Al2La2SSe3 (Pm); HSE06; highest zone-centre vibration of the computed cell: 356.3 cm⁻¹
BiInO6Sb2 (Pc); r2SCAN+D4; mean electronic relative permittivity: 4.490; long-wavelength refractive index (mean over directions): 2.119
aluminum boride (Al2B) (P-3m1); SevenNet-0 (machine-learned potential) (remark: without LO-TO splitting); top optical phonon: 612 cm⁻¹
B2NRh2Sr (I4/mmm); HSE06; elastic constant C33: 356.4 GPa; elastic constant C44: 77.40 GPa; Poisson's ratio (Hill average): 0.331; longitudinal speed of sound in a polycrystal: 6.229 km/s; transverse speed of sound in a polycrystal: 3.129 km/s; elastic Debye temperature: 451.3 K